Calculated properties

According to CCSD(T)//ωB97X-D3(BJ), cleavage of the SiBr2–I bond in gas-phase SiBr2I (remark: not checked against measurements) has a BDE(0 K) of 1.35 eV.

At the PBEsol + defect scattering theory level, the point defect P(i) in Nb1 Si2 (P6222) (remark: not checked against measurements) shows an average residual resistivity per at.% over crystal directions, dilute limit of 64.7 μΩ cm per at.%.

According to r2SCAN meta-GGA, an O atom (bonded to 1 In and 3 Zn; 3.22 Å from the defect) at interstitial H (charge +1; as a hydroxyl; nearest metals In at 2.6 Å, In at 2.7 Å, In at 2.7 Å, Zn at 2.7 Å and Zn at 3.6 Å) in low-density amorphous InGaZnO4 (5.24 g/cm³) (remark: not checked against measurements; a learned potential made the glass; without the cell's charged background, about 0.2 eV higher per unit of positive charge; with the core hole its sign may differ) has an initial-state O 1s binding energy relative to the average for oxygen in the defect-free film of 0.58 eV and a change in the atom's initial-state O 1s binding energy on introducing the defect of 0.20 eV.

According to HSE06 at r2SCAN's lattice, the H(i)–Cu(Zn) pair in B4 ZnO (charge 0, Cs symmetry, local vibrational mode: the highest of 4, mainly a stretch of O-H) has a harmonic vibrational frequency of 3506 cm⁻¹.